{"compound": "Ta vacancy on the Si/Ta-terminated (11-20) surface of C40 TaSi2", "system": "most stable termination, unreconstructed", "method": "DFT-PBEsol", "remark": "not checked against measurements; a lower form of the defect may exist; this ideal face wouldn't be stable in equilibrium", "effective formation energy (against the bulk, stoichiometric crystal at 300 °C) [eV]": 0.14}